Calculated properties

Q: What does r²SCAN give for Li₃OPSe₃ (Cm)?
A: The ΔEf is -1.28 eV/atom.

Q: What does HSE06 give for AlGaNi₂Sn (P2/m) (remark: doubtful: it includes the strain energy of another functional's geometry)?
A: The ΔEf is -0.44 eV/atom.

Q: What does HSE06 give for Hf₂MoSe₃Te₃ (P3m1) (remark: doubtful: it includes the strain energy of another functional's geometry)?
A: The ΔEf is -0.93 eV/atom.

Task: estimate the HSE06 result for Cu₂HfTe₃ (Imm2).
Answer: ΔEf -0.43 eV/atom

Q: What does PET-MAD-S 1.6 (machine-learned potential) give for Cu₂Te (Cmcm) (remark: doubtful: it includes the strain energy of another functional's geometry)?
A: The ΔEf is 0.00 eV/atom.
In experiments on Cu2Te (hexagonal, P6/mmm), the formation enthalpy is -41.8 kJ/mol, or -0.144 eV/atom (298 K).

Task: estimate the r²SCAN result for Ag₃Pt₆Ru (P3m1).
Answer: ΔEf 0.03 eV/atom

Q: What does LDA give for HfI₆Ru (P3̄1m)?
A: The ΔEf is -0.97 eV/atom.

Task: estimate the MACE-MPA-0 (machine-learned potential) result for Ag₅Co₂Ru₃ (R3̄m).
Answer: ΔEf 0.76 eV/atom

Q: What does LDA give for HfSe₄Ta (P3̄m1)?
A: The ΔEf is -1.04 eV/atom.

Task: estimate the r²SCAN result for CaRh₂S₆ (P3̄1m).
Answer: ΔEf -0.66 eV/atom

Task: estimate the PBEsol result for OY₃ (R3̄c).
Answer: ΔEf -1.48 eV/atom

Q: What does MACE-MPA-0 (machine-learned potential) give for NbSe₁₂Sn₂Ta₃ (P1) (remark: doubtful: it relaxed to a cell whose proportions differ from the given one's by over 8%)?
A: The ΔEf is -0.51 eV/atom.